DFT-HSE06 predicts that a F atom occupying an O lattice site complexed with a Hf atom occupying a Zr lattice site (F_O–Hf_Zr) in baddeleyite (ZrO2) (charge 0, spin 1/2, on the O site with 3 Zr at a mean 2.09 Å, about C1 symmetry, nucleus: O with 4 Zr at 2.16 to 2.26 Å, 4.0 Å from the atom with the most spin) has a smallest-magnitude principal value of the ¹⁷O hyperfine tensor of 1.66 MHz, a principal component of A(¹⁷O) with the second-largest magnitude of 1.91 MHz, a ¹⁷O A-tensor eigenvalue of largest magnitude of -5.54 MHz and a core contribution to the ¹⁷O Fermi contact term of 1.50 MHz.